DFT results

Q: What does rev-vdW-DF2 give for trigonal SbTe (space group P3̄m1)?
A: The net magnetic moment is 0.00 μB/atom.

Task: estimate the r2SCAN meta-GGA result for Ti3CuAu2 (space group P4/nmm).
Answer: net magnetic moment 0.00 μB/atom

Task: estimate the r²SCAN+rVV10 result for orthorhombic LiB₆C (space group Amm2).
Answer: net magnetic moment 0.00 μB/atom

Task: estimate the HSE06 hybrid DFT result for Na2Ti6O13 (space group C2/m).
Answer: net magnetic moment 0.00 μB/atom

Task: estimate the r2SCAN meta-GGA result for cubic PtIn (space group P2₁3).
Answer: net magnetic moment 0.00 μB/atom

Q: What does r2SCAN meta-GGA give for tetragonal Tl₄Al₆SiS₁₃ (space group I4̄c2)?
A: The net magnetic moment is 0.00 μB/atom.

Q: What does r²SCAN+rVV10 give for Ag3TaTe2Se2 (space group F-43m)?
A: The net magnetic moment is 0.00 μB/atom.

Q: What does r2SCAN meta-GGA give for trigonal In₂Sn₄Te (space group P3̄m1)?
A: The net magnetic moment is 0.00 μB/atom.

Q: What does r²SCAN0 give for tetragonal Y₂NF₃ (space group I4̄2d)?
A: The net magnetic moment is 0.00 μB/atom.

Task: estimate the HSE06 hybrid DFT result for NaLiCuPO4 (space group P62).
Answer: net magnetic moment 0.00 μB/atom

Q: What does r²SCAN+rVV10 give for tetragonal CsIr₄Ga₂Al₂ (space group P4/nmm)?
A: The net magnetic moment is 0.00 μB/atom.

Task: estimate the r²SCAN+rVV10 result for monoclinic ScAsO₄ (space group P2₁/c).
Answer: net magnetic moment 0.00 μB/atom

Q: What does r2SCAN meta-GGA give for Mn3Co2As5 (space group P63/mmc)?
A: The net magnetic moment is 1.25 μB/atom.

Task: estimate the r²SCAN+U result for gamma-Ni₂SiO₄.
Answer: net magnetic moment 0.00 μB/atom

Q: What does r²SCAN+rVV10 give for hexagonal LuYO₃ (space group P6₃/mmc)?
A: The net magnetic moment is 0.00 μB/atom.

Task: estimate the r2SCAN meta-GGA result for orthorhombic Sc₃Mg₆ReAu₈Sn₉ (space group Imm2).
Answer: net magnetic moment 0.00 μB/atom

Task: estimate the r²SCAN+rVV10 result for tetragonal BaYB₁₂ (space group P4/mmm).
Answer: net magnetic moment 0.00 μB/atom

Q: What does r2SCAN meta-GGA give for rhombohedral NaSn₂Sb₂ (space group R3̄m)?
A: The net magnetic moment is 0.00 μB/atom.

Task: estimate the r²SCAN+rVV10 result for triclinic CuIn₃Se₅ (space group P1).
Answer: net magnetic moment 0.00 μB/atom

Task: estimate the r2SCAN meta-GGA result for Ba20O19(O2) (space group I4/m).
Answer: net magnetic moment 0.00 μB/atom

Task: estimate the HSE06 hybrid DFT result for monoclinic Y₁₁AgNb₃IO₂₈ (space group P2).
Answer: net magnetic moment 0.00 μB/atom

Q: What does r²SCAN+U give for orthorhombic Ni₄TiO₆ (space group Fddd)?
A: The net magnetic moment is 0.00 μB/atom.

Task: estimate the r2SCAN meta-GGA result for Nd2MoTe4O14 (space group P-1) (remark: 4f moments left out).
Answer: net magnetic moment 0.00 μB/atom

Task: estimate the r²SCAN+rVV10 result for tetragonal CaPbTe₂ (space group I4₁/amd).
Answer: net magnetic moment 0.00 μB/atom